First-principles data

At the Boltzmann equation in r²SCAN+U level, Ba6Ni5O15 in R32 (temperature: 300) (remark: without scattering by spins) shows a r2SCAN+U BTE lattice thermal conductivity κ_lat at room temperature, averaged over x, y and z of 2.12 W/(m·K), a lowest directional κL at room temperature (r2SCAN+U, phonon BTE) of 1.90 W/(m·K) and a ratio of maximum to minimum directional lattice thermal conductivity at room temperature from the Boltzmann transport equation with r2SCAN+U of 1.34. According to Boltzmann equation in r²SCAN+U, Lu2Ni2O7 in Fd-3m (temperature: 300, grain: 50) has a r2SCAN+U BTE lattice thermal conductivity κ_lat at room temperature, averaged over x, y and z of 8.64 W/(m·K), a lowest directional κL at room temperature (r2SCAN+U, phonon BTE) of 8.64 W/(m·K), a ratio of maximum to minimum directional lattice thermal conductivity at room temperature from the Boltzmann transport equation with r2SCAN+U of 1.00, a mean fractional linewidth ⟨Γ/ω⟩ at room temperature from the r2SCAN+U phonon Boltzmann equation of 1.53 %, a relative contribution of phonon coherences to the lattice thermal conductivity at room temperature (BTE, r2SCAN+U) of 5.78 % and an orientationally averaged lattice contribution to the thermal conductivity for a crystallite size of 50 nm at room temperature (DFT+U, r2SCAN functional) of 3.9 W/(m·K).